| compound | space group | system | method | remark | specific surface energy [J m⁻²] | expt. |
|---|---|---|---|---|---|---|
| 4H-Ag | - | (0001) face, thickness t = 16.9 Å | LDA | doubtful: it includes the strain energy of another functional's geometry | 1.14 | Ag (Fm-3m): mean surface energy 1.14 J/m² |
| TiNbN2 | I41/amd | (001) face, thickness t = 8.7 Å | LDA | doubtful: it includes the strain energy of another functional's geometry | 1.92 | - |
| BaSnF6 | R-3 | (11-20) face, thickness t = 3.8 Å | PBE | - | 0.19 | - |
| Ti3CN2 | P-3m1 | (10-10) face, thickness t = 5.2 Å | LDA | doubtful: it includes the strain energy of another functional's geometry | 3.65 | - |
| ScGaAlN3 | P3m1 | (11-20) surface, 4.8 Å film | PBEsol | - | 1.79 | - |
| Cr3S4-type Co3Se4 | - | (001) face, thickness t = 5.3 Å | LDA | doubtful: it includes the strain energy of another functional's geometry | 1.16 | - |
| MgO | Fm-3m | (110) surface, 7.5 Å film | r2SCAN | doubtful: it includes the strain energy of another functional's geometry | 2.49 | MgO (Fm-3m): surface energy 1.2 J/m² (experimental) |
| L12 MgAg3 | - | (111) face, thickness t = 9.4 Å | PET-OMat-S (machine-learned potential) | - | 0.77 | - |